Calculated properties

crystal, system, theory, remark, result
polar α-In2Se3-type monolayer Al2Se3 covered with a monolayer of SnS2, "1×1 on 1×1 cells, the polar layer strained to fit, the polar layer's dipole towards SnS2, which lies on its fourfold side", HSE06 on r²SCAN+rVV10 geometries, "not checked against measurements; rough, as the gap is nearly or fully closed", "conduction band discontinuity, Ec(SnS2) − Ec(polar layer) -2.134 eV; ECB of SnS2 on the vacuum scale (zero in the vacuum beneath the polar layer) -6.875 eV"
polar α-In2Se3-type monolayer Ga2Te3 covered with a monolayer of InSe, "1×1 on 1×1 cells, the polar layer strained to fit, the polar layer's dipole towards InSe, which lies on its fourfold side", rev-vdW-DF2, "not checked against measurements; rough, as the gap is nearly or fully closed", "conduction band discontinuity, Ec(InSe) − Ec(polar layer) -0.003 eV; ECB of InSe on the vacuum scale (zero in the vacuum beneath the polar layer) -5.091 eV"
single-layer SnS2 stacked on polar single-layer CuGaP2Se6, "√3×√3 on 1×1 cells, rotated by 30°, the polar layer strained to fit, the polar layer's dipole away from SnS2, which lies on its side without the Cu", r²SCAN+rVV10, not checked against measurements, "conduction band discontinuity, Ec(SnS2) − Ec(polar layer) -0.265 eV; ECB of SnS2 on the vacuum scale (zero in the vacuum beneath the polar layer) -4.693 eV"